DFT results

According to HSE06 on r2SCAN+rVV10 geometries, a bilayer of GaSe-type Ga2SSe (S-Ga-Ga-Se from the bottom) on GaS in AbbA CaaC stacking (bottom-up stacking notation, uppercase anions, strained into a commensurate 1×1 cell) (remark: not checked against measurements) has a VBM relative to the vacuum level above (at 0.14 of the way from Γ to K) of -6.217 eV, a layer-resolved VBM weight (layer 1, numbered bottom to top) of 51 %, a layer-resolved VBM weight (layer 2, numbered bottom to top) of 49 %, an EC(M) − E_vac,top of -3.419 eV, a fraction of the CBM probability density in layer 1 from the bottom of 79 % and a fraction of the CBM probability density in layer 2 from the bottom of 21 %.
According to rev-vdW-DF2, CH3NCCH2* on Al/Cu-terminated η2-CuAl(001), Miller indices in the b < c < a setting (remark: this method missed its lab check) has an adsorption energy E_ads (negative = bound) of -2.78 eV and a formation energy taking CH4(g), NH3(g) and H2(g) as reference states of 2.32 eV.